Relaxed structures from a DFT study of an As vacancy near the interface of Al2O3 on In0.5Ga0.5As(110)

They can include metastable forms and reference structures, such as a clean host or a free molecule. Learned potentials proposed many of the starting structures, and made any amorphous part.

A periodic cell (Al120As107Ga60H8In48O180, charge -1), relaxed in HSE06:
523
Lattice="11.849 12.4576 0 -11.849 12.4576 0 0.4713 -0.3127 30.4117" pbc="T T T"
As 1.591 4.112 0.202
As 1.604 8.239 0.215
As 7.361 8.248 0.179
As -4.49 8.259 0.195
As 1.629 16.575 0.185
As 1.605 20.674 0.221
As 1.624 12.435 0.335
As -10.269 12.409 0.359
As -4.039 16.563 0.404
Ga 3.05 6.176 0.494
As 7.812 16.598 0.452
Ga 3.076 18.635 0.52
Ga -2.766 14.34 0.629
Ga -2.955 18.884 0.644
Ga -2.945 6.455 0.674
Ga -2.907 10.038 0.715
Ga 8.949 10.013 0.723
Ga 9.074 14.365 0.673
As -4.115 12.277 0.842
Ga -9.158 10.283 0.891
Ga 2.712 10.297 0.878
As 7.754 12.272 0.85
Ga -9.16 14.528 0.929
Ga 2.738 14.546 0.92
H -3.312 12.29 2.129
H 8.574 12.277 2.126
In 0.199 4.125 2.428
In 0.21 16.573 2.392
In -5.796 8.206 2.485
In 0.257 8.228 2.467
In 6.052 8.2 2.467
In 0.156 12.353 2.515
In -5.76 16.6 2.475
In 6.111 16.617 2.525
In 0.253 20.656 2.467
As -1.423 6.204 2.59
As 4.422 6.158 2.564
As 4.407 10.252 2.648
In -11.703 12.346 2.553
As -1.378 14.477 2.635
As -1.433 18.637 2.565
As 4.43 18.617 2.608
As -1.378 2.023 2.676
As -7.461 10.243 2.657
As -1.423 10.245 2.655
In -6.038 12.392 2.71
In 5.846 12.391 2.724
As -7.43 14.565 2.663
As 4.458 14.566 2.658
As -1.415 22.683 2.662
As 1.66 4.117 4.646
Ga 3.101 6.149 4.646
As -4.253 8.234 4.619
As 1.718 8.227 4.644
As 7.606 8.229 4.595
As 1.706 12.388 4.648
Ga -2.885 14.458 4.649
As -4.23 16.544 4.608
As 1.671 16.557 4.612
Ga -2.849 18.622 4.638
Ga -2.838 6.184 4.662
Ga -8.806 10.286 4.749
Ga -2.893 10.31 4.671
Ga 3.068 10.305 4.741
Ga 8.977 10.295 4.679
As -10.151 12.382 4.679
As -4.298 12.392 4.693
As 7.59 12.389 4.705
Ga 3.054 14.495 4.728
Ga 8.989 14.466 4.705
As 7.644 16.554 4.653
Ga 3.111 18.591 4.69
As 1.71 20.653 4.652
Ga -8.821 14.504 4.754
As -1.506 6.174 6.743
As 4.444 6.16 6.693
In -5.828 8.224 6.732
In 6.031 8.234 6.699
In 0.072 8.258 6.69
As -1.542 10.336 6.735
In 0.078 12.394 6.704
As -1.536 14.456 6.729
In -5.834 16.53 6.704
In 0.069 16.53 6.692
As -1.528 18.603 6.731
In 0.071 20.677 6.696
As -1.505 22.773 6.737
In 0.104 -0.069 6.76
As -1.489 2.008 6.782
In 0.082 4.097 6.758
As -7.426 10.303 6.792
As 4.465 10.334 6.781
In -5.868 12.41 6.805
In 6.07 12.422 6.845
As -7.468 14.482 6.83
As 4.433 14.473 6.791
In 6.058 16.533 6.758
As 4.441 18.595 6.764
Ga 3.036 6.135 8.713
Ga -2.85 6.153 8.837
As -4.236 8.228 8.813
As 1.652 8.227 8.766
As 7.606 8.234 8.792
Ga -8.827 10.296 8.848
Ga 3.031 10.29 8.807
Ga 8.977 10.319 8.811
Ga -2.946 10.353 8.797
As 1.669 12.379 8.785
Ga -2.921 14.455 8.808
Ga 3.026 14.464 8.845
As -4.295 16.521 8.821
As 1.643 16.528 8.797
Ga -2.907 18.596 8.811
Ga 3.029 18.597 8.8
As 1.655 20.674 8.782
As 1.633 4.102 8.878
As -10.196 12.376 8.866
As -4.343 12.423 8.916
As 7.691 12.451 8.911
Ga -8.86 14.484 8.927
As 7.641 16.532 8.852
Ga 9.123 14.535 8.956
As 4.366 6.135 10.765
In 5.972 8.185 10.848
In 0 8.282 10.822
As -1.589 10.349 10.84
As 4.44 10.299 10.844
In 0.058 12.387 10.847
As 4.433 18.581 10.831
As -1.502 6.133 10.914
In -5.826 8.199 10.9
As -7.431 10.272 10.894
In 6.007 12.393 10.926
As -1.555 14.452 10.878
As 4.399 14.451 10.916
In -5.969 16.466 10.871
In 0.055 16.517 10.893
In 6.024 16.503 10.923
As -1.536 18.602 10.883
In 0.061 20.698 10.863
As -1.539 22.785 10.878
As -1.294 2.23 11.049
In 11.909 12.433 10.967
In -6.011 12.468 11.009
As -7.696 14.507 11.126
In 0.533 4.451 11.303
Ga 2.664 6.042 12.568
As 1.652 8.286 12.839
Ga -3.032 10.296 12.859
Ga 3.114 10.277 12.923
Ga 8.815 10.293 12.86
As 1.734 12.336 12.882
Ga -2.973 14.402 12.93
As -4.368 16.471 12.948
As 1.71 16.503 12.943
Ga -2.989 18.525 12.902
Ga 3.079 18.562 12.879
As 1.699 20.619 12.903
Ga -2.873 6.058 12.99
As -4.276 8.133 13.009
As 7.509 8.155 12.955
Ga -8.734 10.213 12.993
As -10.174 12.216 13.027
As 7.519 12.4 13.048
Ga 3.057 14.426 13.012
Ga 9.002 14.425 12.999
As -4.386 12.366 13.053
As 7.538 16.465 13.056
Ga -9.139 14.461 13.362
In 0.659 3.617 14.692
As 4.105 6.01 14.722
In -0.084 8.075 14.772
As -1.606 10.18 14.819
In -0.038 12.24 14.756
In -0.072 20.6 14.816
As -1.296 5.778 14.872
As -1.425 14.41 14.872
As -1.57 18.479 14.926
As -1.677 22.617 14.854
As -1.363 1.955 14.995
In 5.834 8.029 14.992
As 4.44 10.25 15.039
In 11.776 12.18 14.959
In -6.022 16.475 15.018
In 0.115 16.483 15
As 4.326 18.532 15.01
In -5.842 8.11 15.134
As -7.356 10.234 15.078
As -7.428 14.315 15.209
As 4.338 14.341 15.198
In 5.931 16.44 15.18
In -5.661 12.332 15.409
In 6.153 12.349 15.353
Ga 2.53 6.262 16.611
Ga 2.704 9.844 16.747
Ga 2.51 18.796 16.685
Ga -9.114 9.95 16.781
Ga -2.883 10.229 16.925
Ga 8.86 10.209 16.92
As -4.078 16.278 16.854
Ga -2.724 5.971 16.953
As 1.51 12.118 16.963
As -10.207 12.214 16.972
As 7.912 16.271 16.981
Ga -2.948 18.441 16.969
As 7.462 8.007 17.143
As 1.033 8.116 17.057
Ga -2.466 14.256 17.088
Ga -9.01 14.394 17.079
Ga 2.683 14.413 17.067
As 1.037 20.658 17.09
As 1.463 4.097 17.24
As -4.185 8.039 17.206
Ga 9.585 14.229 17.293
As 1.358 16.585 17.327
As 7.799 12.412 17.421
As -4.01 12.373 17.469
O 3.572 6.616 18.194
H -8.394 9.5 18.234
H 3.471 9.466 18.195
H -4.793 16.269 18.183
O -1.425 9.984 18.262
H 7.235 16.409 18.333
O 3.531 19.107 18.261
O -1.543 22.44 18.265
O -1.277 15.077 18.407
O -1.099 2.824 18.468
Al -0.384 11.38 18.555
O -1.873 5.58 18.844
O -1.977 17.898 18.778
O -8.474 13.91 18.929
O 3.41 13.907 18.884
Al -0.719 16.677 18.942
O 10.459 12.946 19.011
Al -0.539 4.432 19.081
O -1.285 12.692 19.095
O -6.848 16.517 19.113
O 5.01 16.582 19.089
Al 10.969 11.345 19.169
Al 3.831 5.32 19.34
Al 3.879 7.949 19.337
Al 2.194 12.545 19.336
Al -9.755 12.578 19.32
Al 3.845 17.832 19.401
Al 3.872 20.457 19.377
O -6.569 9.089 19.544
Al 7.06 8.431 19.607
O 5.263 9.067 19.574
O -5.975 11.843 19.642
Al -4.73 8.604 19.666
O 8.061 9.86 19.692
O 0.925 11.107 19.71
Al -2.099 21.558 19.714
Al -1.984 9.271 19.792
O -3.805 10.085 19.805
O -3.057 20.1 19.798
O 0.744 23.623 19.761
O -2.993 7.829 19.896
Al -0.729 14.106 19.908
Al 4.065 15.195 19.942
Al -0.695 1.822 19.953
Al -7.81 15.156 19.987
O 6.319 11.6 20.069
O 2.818 4.123 20.205
Al -2.826 6.164 20.223
O -8.696 11.266 20.237
O 3.307 11.253 20.226
O 1.123 13.773 20.235
O 2.831 16.589 20.182
Al -2.851 18.471 20.21
O 1.091 1.36 20.269
O 2.342 8.327 20.306
Al -7 10.67 20.256
Al 6.283 16.552 20.338
O 2.297 20.84 20.304
O 0.725 5.689 20.386
O 4.581 6.592 20.359
Al 4.954 10.605 20.382
O 5.972 14.813 20.387
Al -5.604 16.491 20.384
O 4.57 19.105 20.41
O -4.476 5.489 20.485
Al 1.988 10.055 20.547
O -5.876 14.783 20.468
O -4.497 17.849 20.498
O 0.775 18.224 20.45
Al 1.867 22.551 20.515
O -0.933 16.007 20.644
O -0.906 3.616 20.729
O -0.463 8.549 20.709
O 10.063 10.754 20.744
Al 8.122 11.211 20.748
Al -5.544 13.099 20.658
Al 6.354 13.18 20.737
O -0.57 21.003 20.672
Al 0.844 7.376 20.872
Al 0.824 19.888 20.897
O -1.712 10.644 20.987
Al -3.377 11.178 21.055
O -3.822 12.916 21.132
O 8.073 13.008 21.105
O 6.756 7.948 21.391
O -5.076 8.034 21.419
Al 1.709 17.125 21.435
Al 1.692 4.627 21.466
Al -5.906 6.436 21.534
Al 5.904 6.367 21.535
O 3.593 14.628 21.62
O -1.21 13.626 21.667
O 10.671 13.665 21.679
Al 1.9 14.276 21.724
O -8.293 14.609 21.664
Al 1.864 1.8 21.778
O -1.998 5.983 21.847
O 5.452 17.049 21.832
O -1.996 18.382 21.817
O -6.433 17.024 21.863
Al -0.536 9.92 22.048
O -6.807 10.232 22.028
Al -0.67 22.421 21.951
O 5.035 10.193 22.137
O -6.566 12.876 22.05
O 5.281 12.89 22.057
O 1.182 22.413 22.139
Al -1.632 4.246 22.212
O 1.307 9.974 22.179
Al -2.864 13.858 22.235
Al 9.024 13.898 22.231
Al -1.601 16.646 22.168
O 7.787 10.499 22.388
O 1.18 15.692 22.435
O 1.157 3.221 22.499
Al 6.512 9.244 22.554
Al -5.332 9.346 22.578
O -4.037 10.572 22.584
O -3.08 15.595 22.596
O 8.759 15.633 22.602
O 2.643 5.45 22.702
O 0.612 7.064 22.697
O 2.649 17.91 22.706
O 0.593 19.587 22.723
O -10.431 12.979 22.95
O 1.49 12.988 22.897
Al -1.173 7.171 22.998
Al -0.304 12.877 22.976
Al 11.472 12.892 23.043
Al -6.985 14.422 22.956
Al 4.856 14.449 22.959
Al -1.199 19.621 22.955
O 5.176 6.632 23.115
O 5.199 19.099 23.116
Al -7.102 11.611 23.158
Al 4.805 11.632 23.239
O -1.429 21.35 23.165
Al 4.338 5.045 23.304
O -1.315 8.889 23.273
O 11.044 11.254 23.279
Al 4.361 17.525 23.28
O -0.687 11.267 23.369
O -0.705 4.403 23.696
O 8.959 12.92 23.708
O -0.67 16.861 23.65
Al 1.958 22.122 23.69
Al 2.016 9.688 23.765
O -2.845 12.954 23.771
O 2.906 20.659 23.82
Al 1.988 6.629 23.901
O 2.913 8.194 23.861
Al 7.988 11.405 23.93
O -5.393 14.403 23.889
O 6.484 14.448 23.868
Al 1.987 19.098 23.89
O -7.545 15.884 24.01
O 4.33 15.907 23.991
O -8.649 10.903 24.091
O 3.253 10.929 24.149
O -7.755 13.2 24.135
O 4.132 13.221 24.132
Al -4.245 15.723 24.101
Al 7.623 15.786 24.105
O -5.712 8.748 24.181
O 6.182 8.722 24.182
Al -3.94 11.53 24.213
O -5.688 11.638 24.186
O 6.296 11.717 24.19
Al 0.572 15.522 24.203
Al 0.472 3.015 24.265
O -0.518 14.07 24.265
O -0.655 1.575 24.354
Al 4.554 7.655 24.39
Al 2.388 13.053 24.447
Al 4.549 20.133 24.37
Al -9.498 13.05 24.467
O -1.717 6.699 24.606
O -4.895 17.186 24.644
O -1.71 19.166 24.578
Al -1.12 22.505 24.577
Al -1.094 10.082 24.652
O 6.935 17.224 24.658
O 2.069 2.264 24.939
O 3.634 6.029 24.892
O 8.886 10.3 24.945
O 2.125 14.74 24.894
O 3.634 18.506 24.882
O 0.703 22.153 24.897
O 0.75 9.718 24.962
O -2.936 10.319 25.02
Al -2.072 13.872 25.116
Al -0.602 5.347 25.243
Al 9.523 13.763 25.223
Al -0.592 17.805 25.205
Al -6.009 13.041 25.284
Al 6.046 13.163 25.255
O -2.981 15.367 25.319
O 8.844 15.403 25.346
O 0.928 6.403 25.378
O 0.929 18.859 25.367
Al -8.151 15.282 25.543
Al 3.748 15.284 25.529
O 0.246 3.851 25.831
O 0.277 16.309 25.786
Al -5.292 8.51 25.893
Al 6.583 8.499 25.899
Al -8.544 11.019 25.922
O -4.293 12.72 25.906
Al 3.357 11.08 25.986
O -9.785 12.276 26.016
O 2.095 12.32 26.018
O 7.749 12.966 25.956
O -4.309 7.021 26.065
Al -2.558 7.033 26.141
O -7.025 8.178 26.109
O 4.851 8.172 26.113
O -4.3 19.455 26.056
Al -2.551 19.485 26.117
O -6.962 11.494 26.322
O 4.969 11.496 26.307
O -6.9 14.252 26.342
O 5.04 14.283 26.316
Al -4.978 17.757 26.267
Al 6.863 17.781 26.288
O -1.038 10.311 26.444
O -1.062 22.773 26.357
Al 3.806 5.629 26.627
Al 3.804 18.096 26.61
O 2.998 4.013 26.713
O 3.02 16.465 26.694
O -1.622 18.102 26.712
O -1.625 5.659 26.753
O 2.568 9.756 26.843
Al 0.7 9.954 26.799
Al -2.852 10.085 26.814
Al 9.006 10.105 26.768
O -1.696 13.858 26.807
O 2.52 22.169 26.794
Al 0.658 22.4 26.753
O -4.722 9.814 26.929
O 7.166 9.819 26.908
O 10.104 13.893 26.873
O 5.395 5.432 27.059
Al 1.207 6.82 27.125
Al -2.857 15.481 27.114
O 5.386 17.913 27.075
Al 1.189 19.27 27.115
Al 1.328 3.676 27.216
Al 9.003 15.525 27.151
Al 1.346 16.136 27.185
O -2.38 20.823 27.25
O -2.382 8.357 27.285
O 2.924 6.986 27.413
O 2.902 19.425 27.416
Al 3.775 8.585 27.498
O -4.099 16.741 27.453
O 7.745 16.776 27.483
Al 3.735 21.025 27.487
O 0.34 8.277 27.593
Al -3.993 12.742 27.649
O 0.312 20.728 27.567
Al -6.116 10.728 27.686
Al 5.796 10.745 27.677
Al 7.954 12.817 27.716
O 0.949 1.988 27.798
Al -10.091 12.789 27.784
Al 1.792 12.809 27.797
O 0.969 14.458 27.786
O 0.768 5.273 27.933
O 0.754 17.712 27.913
O 0.51 23.922 27.942
O -2.785 11.477 27.966
O 0.543 11.491 27.954
O 9.098 11.475 27.961
Al -6.923 13.661 28.092
Al 4.986 13.674 28.064
Al -0.754 1.868 28.245
O 3.422 13.008 28.246
Al -0.739 14.31 28.205
O -3.817 14.397 28.164
O -1.43 3.521 28.311
Al -0.967 5.22 28.34
O -5.603 12.32 28.316
O 6.319 12.346 28.287
O -8.487 13.009 28.298
O 8.072 14.462 28.275
O -1.446 15.949 28.262
Al -0.985 17.653 28.303
O -7.125 9.57 28.465
O 4.792 9.58 28.46
Al -1.157 8.254 28.614
Al -1.179 20.7 28.598
Al -1.115 11.483 28.727
Al 10.74 11.482 28.78
Al -4.879 15.737 28.808
Al 6.973 15.782 28.852
O -6.405 15.021 29.001
O 5.454 15.034 29
O -1.319 6.608 29.348
O -1.34 19.042 29.311
O -1.265 9.825 29.464
O -1.148 13.169 29.458
O 10.705 13.169 29.496
O -1.266 22.261 29.47
H 4.563 5.862 29.725
H 4.619 18.331 29.778
